Simulation summary

## Ag4Hg2SiGeS8 (Pm)
HSE12s results
optical transition energy (median): 6.504 eV

## La2RuAgC (P4/mmm), neutral antisite La on the Ru sublattice, 30 atoms/cell
HSE results
density of states N(E) averaged over approximately EF ± 0.4 eV: 0.483 states/eV per atom

## Cs2HfF4Cl2 (C2/m), Te substituting for Cl, 1 in 8
HSE results
theoretical largest spacing between adjacent energy levels near the Fermi level: 3.277 eV
theoretical occupied-unoccupied gap: 1.406 eV
net spin magnetisation per cell: 1 μ_B
largest atomic spin magnetic moment: 0.618 μ_B

## La13Zn2 (P-1), Au at the Zn position, 1 in every 4 substituted
BLYP results
remark: doubtful: it includes the strain energy of another functional's geometry
ΔE_sub: -0.81 eV

## (001) K2RuBr6 surface (C2/m), slab thickness = 11.8 Å
PET-OMat-S (machine-learned potential) results
surface energy γ: 0.04 J/m^2

## In3Ga3Al2N8 (Pm)
HSE results
theoretical largest spacing between adjacent energy levels near the Fermi level: 2.244 eV
theoretical occupied-unoccupied gap: 2.244 eV

## BaLaAl2O6 (Fm-3m), neutral vacancy on the La sublattice, 40-atom supercell, referenced to the pure elements
HSE results
remark: doubtful: it includes the strain energy of another functional's geometry
formation energy E_f: 15.20 eV

## (100) Hf5C4N surface (C2/m), slab thickness = 4.7 Å
r²SCAN results
surface energy γ: 4.37 J/m^2

## copper germanium sulfide (Cu2GeS3) (Cmc21), Si at the Ge position, 1 in every 6 substituted
GGA-PBEsol results
ΔE_sub: -0.78 eV

## (001) IrBiP surface (P21/c), slab thickness = 5.9 Å
mBEEF results
vacuum work function: 4.74 eV

## Ti6GeSi2 (P-62m)
r²SCAN results
a: 6.901 Å
unit-cell edge length c: 3.459 Å
ρ_calc: 4.842 g/cm^3
average distance from each atom to its closest neighbor: 2.594 Å
shortest interatomic distance: 2.512 Å

## Cs2AgAs (Cmcm), neutral vacancy on the Ag sublattice, 32 atoms/cell
r²SCAN results
theoretical largest spacing between adjacent energy levels near the Fermi level: 0.916 eV
theoretical occupied-unoccupied gap: 0.123 eV

## Ge5Si11 (Cm), B at the Si position (site 11 of 11), 1 in every 22 substituted
r²SCAN results
ΔE_sub: 0.97 eV

## cesium manganese bromide (CsMnBr3) (P63/mmc), (10-10) face, slab thickness = 6.5 Å
HSE results
remark: not the ground state
ionization potential (IP): 5.89 eV

## (100) Ti2Se surface (C2/m), slab thickness = 13.7 Å
r2SCAN+SOC results
vacuum work function: 4.14 eV

## (100) BiInSe3 surface (Pnma), slab thickness = 9.8 Å
LDA results
theoretical smallest valence-to-conduction band gap at the same k-point: 0.920 eV